First-principles data

We ran PET-OMat-S (machine-learned potential) on N on the S site in TaSnS2Se2 (space group P-3m1, No. 164) (substitution level 1/8) (remark: doubtful: it includes the strain energy of another functional's geometry) and found that its substitution energy E_sub is 2.0 eV.